First-principles data

- Rh2Au3Zn4 (10-10) surface in P-3m1, #164, 14.8 Å thick layer: r2SCAN+D3(BJ)+SOC (remark: doubtful: it includes the strain energy of another functional's geometry) surface energy σ 1.98 J m⁻²
- Ag4Cu3 (110) surface in C2/m, #12, 10.9 Å thick layer: TM (remark: doubtful: it includes the strain energy of another functional's geometry) surface energy σ 1.61 J m⁻²
- NaHF2 (001) surface in Pnnm, #58, 10.3 Å thick layer: SCAN+rVV10 (remark: doubtful: it includes the strain energy of another functional's geometry) surface energy σ 0.41 J m⁻²
- FeAuZn (100) surface in P4/nmm, #129, 11.8 Å thick layer: r²SCAN surface energy σ 1.44 J m⁻²
- TaW4Mo4 (100) surface in I4/mmm, #139, 14.2 Å thick layer: GGA-PBEsol surface energy σ 3.98 J m⁻²
- Tl2Se3 in C2/c, (010) surface, 12.6 Å film: r²SCAN surface energy σ 0.19 J m⁻²
- Zr4NiZn3 (110) surface in P4/mmm, #123, 9.2 Å thick layer: HSE06 (remark: doubtful: it includes the strain energy of another functional's geometry) surface energy σ 1.73 J m⁻²
- Sr2As (100) surface in I4/mmm, #139, 11.9 Å thick layer: GGA-PBEsol surface energy σ 0.50 J m⁻²
- CaMgGa2 (110) surface in Fm-3m, #225, 7.3 Å thick layer: PET-OMAD-S (machine-learned potential) surface energy σ 0.63 J m⁻²
- Ca2Pd4InSn in P-3m1, (10-10) surface, 11.8 Å film: r2SCAN+SOC surface energy σ 1.18 J m⁻²
- Zr4CSb2As in P-3m1, (11-20) surface, 7.2 Å film: r²SCAN surface energy σ 1.41 J m⁻²
- La3Mn2N5 (100) surface in Immm, #71, 3.6 Å thick layer: PBEsol+SOC (remark: not the ground state) surface energy σ 1.11 J m⁻²